{"formula": "K2CaSiO4", "sg": "I-42m", "xc": "SevenNet-0 (machine-learned potential)", "lowest optical phonon at the zone centre (negative if imaginary) [cm⁻¹]": -36.03}
{"formula": "cubic Cu4ICl3", "sg": "P-43m", "xc": "LDA", "lowest optical phonon at the zone centre (negative if imaginary) [cm⁻¹]": 32.65}
{"formula": "wurtzite GaN", "sg": "P63mc", "case": "uniaxial strain ∥ [11-20]: +1%", "xc": "Tersoff (force field)", "lowest optical phonon at the zone centre (negative if imaginary) [cm⁻¹]": 152.6}
{"formula": "MoS2", "case": "sheet, -0.8% uniaxial strain in its plane, at right angles to a shortest lattice vector", "xc": "REBO (force field)", "lowest optical phonon at the zone centre (negative if imaginary) [cm⁻¹]": 282.4}